Calculated properties

LaInO3 (P63cm, No. 185) by r2SCAN shifted to the HSE06 gap -> direct optical absorption onset E_onset at 1 μm⁻¹ 3.95 eV, computed onset–gap separation (E_onset − E_gap) 0.31 eV, direct optical absorption onset E_onset at 10 μm⁻¹ 4.48 eV, direct optical absorption coefficient α at λ = 589 nm 0.00 per μm, theoretical maximum power conversion efficiency of a 0.5 μm thick solar cell from direct absorption 0.1 %